Crystal	Symmetry	Case	Method	Remark	Result
Mo(110) (clean)	-	band of the symmetric Mo-O stretch of O bonded to three Mo (one mode per cell) at the reacting site after the step OH* → O* + H* (earlier: OH is adsorbed alone), computational cell 1.1 nm² in area	r2SCAN+rVV10	such values missed their lab check in r2SCAN+rVV10; the product may have lower forms	harmonic wavenumber 541 cm-1; harmonic wavenumber with D in place of H 541 cm-1
Ge(100)-(2×1) with coadsorbed SH and H (one pair per dimer, all SH along one edge of the dimer row)	-	band of the S-H stretch of weakly hydrogen-bonded SH bonded to Ge (the lower in wavenumber of 2 such; one mode per cell) at the reacting site after the step S-H* + Hf(NMe2)4 → S-Hf(NMe2)3* + HNMe2, computational cell 1.3 nm² in area	r2SCAN+rVV10	the product may have lower forms	harmonic wavenumber 2495 cm-1; harmonic wavenumber with D in place of H 1792 cm-1
wurtzite GaN with Mg on 16.7% of the cation sites and Sn on 16.7% of the cation sites	-	stress-free, one quasi-random Ga32Mg8Sn8N48 cell, lowest unconstrained path found for polarization reversal in 48 formula units	DFT-r2SCAN	not checked against measurements	switching barrier 97.5 meV per formula unit
near-interfacial nitrogen vacancy in the Si3N4/GaN(1-100) system	-	3.4 Å into the GaN from interface 2, at a site bonded to 4 Ga, Fermi level at the VBM of GaN, against N2 molecules	HISS	one site in one model; not checked against measurements	formation energy (charge +1) 1.15 eV; formation energy (charge 0) 4.49 eV; formation energy (charge -1) 7.94 eV
indium gallium oxide (amorphous, 3 In per 1 Ga)	-	In atom (bonded to 6 O; 3.28 Å from the defect) at interstitial H (charge -1; as a hydroxyl; nearest metals Ga at 2.3 Å, Ga at 2.4 Å, In at 2.8 Å, In at 3.0 Å and In at 3.1 Å)	LAK on r2SCAN geometries	such values missed their lab check, which had only other elements; a learned potential made the glass; it may ionize in a larger cell; metals trap two of the electrons, and in HSE06 such forms are almost never as stable as charge +1	quadrupole coupling C_Q of ¹¹⁵In -218 MHz
cleavage of the In–O bond by H2O2 (O–O bond retained) in water for the InF2(H2O)-OIn(OH)2(H2O) cluster model of In2O3	-	3 extra explicit H2O, [etchant] = 1 M, incoming ligand coordinates to the metal first	ωB97M-V/C-PCM//B3LYP-D4	this method missed its lab check; the change with temperature is unreliable; a structure keeps a stray imaginary mode; the metal has fewer neighbors than in many solids, so may react far more easily than its film; the metal may hold too few waters; ωB97M-V's barriers on metals are below measured ones; forms with a further bridge, which can be much lower, were left out	log10 of the Eyring rate per bond in s⁻¹ (80 °C, 1 mol/L of etchant) 7.3
amorphous In-Ga-Zn oxide (In:Ga:Zn = 10:1:1)	-	In atom (bonded to 6 O at 2.07 to 2.48 Å), defect-free, quenched sample 7	LAK on r2SCAN geometries	such values missed their lab check, which had only other elements; a learned potential made the glass	quadrupole coupling C_Q of ¹¹⁵In -314 MHz
AuAl2	Fm-3m	Na migration by the vacancy mechanism, on Al's site, paired with a vacancy of Al	optB86b-vdW on r2SCAN geometries	not checked against measurements	solute-vacancy binding energy (positive if they attract) 0.24 eV
a-InGaZnO (In:Ga:Zn = 3:2:1)	-	O atom (bonded to 3 In and 1 Ga; 3.07 Å from the defect) at interstitial H (charge +1; as a hydroxyl; nearest metals Zn at 2.4 Å, Ga at 2.5 Å, Zn at 2.5 Å, In at 2.9 Å and In at 3.1 Å)	HSE06 on r2SCAN geometries	such values missed their lab check; a learned potential made the glass	quadrupole coupling C_Q of ¹⁷O -2.76 MHz
indium gallium oxide (amorphous, 1 In per 2 Ga)	-	O atom (bonded to 1 In and 2 Ga; 2.70 Å from the defect) at interstitial H (charge -1; as H on metal; nearest metals In at 1.8 Å, Ga at 2.3 Å, Ga at 2.5 Å, In at 3.0 Å and In at 3.1 Å)	HSE06 on r2SCAN geometries	such values missed their lab check; a learned potential made the glass; usually not the lowest form at this charge	quadrupole coupling C_Q of ¹⁷O 5.82 MHz
cuprite Cu2O	-	Na-Cl pair (Na_Cu–Cl_O), charge +1, atom: Na with 3 O at 2.14 to 2.32 Å, 1 Cl at 2.51 Å and 2 Cu at 2.61 to 2.67 Å, part of the defect	HSE06 ΔSCF on r2SCAN geometries	such values missed their lab check, which had only other elements	core-level Na 1s binding-energy shift (relative to Na on Cu's site at charge 0) 0.57 eV
HfF4(100) slab	-	ligand transfer F* + Zn(C2H5)2 → C2H5* + ZnF(C2H5), which hands C2H5 to a top Hf atom (originally bonded to 6 F), periodic surface cell, 1.52 nm² in area	ωB97M-V//r2SCAN+rVV10	not checked against measurements	adsorption energy before reaction (negative if bound) -0.84 eV; reaction energy (from the separated reactants to the separated products) 0.88 eV; reaction energy (from the separated reactants to the adsorbed products, before desorption) -1.11 eV; desorption energy of the gaseous product 1.98 eV